Computed values

Crystal; System; Theory; Remark; net GPC (Si, 100 °C) [atoms/nm²]; net GPC (Ti, 100 °C) [atoms/nm²]
thermal ALD TiSi2 (substrate: C49-TiSi2(021) with a < c < b, termination: Si, pulse order: Ti(CH3)Cl3, SiH3Cl); doses: 10 Pa for 2 s then 100 Pa for 10 s, with 5 s purges; a mean-field microkinetic model on optB88-vdW//rev-vdW-DF2 (worse than guessing on published processes); "this model missed its lab check; the model has no sink for the precursor's carbon, so any that stays limits growth; no growth of TiSi2, with solid C favoured; that may be false, as this functional puts deposition too far uphill"; 0.00; 0.00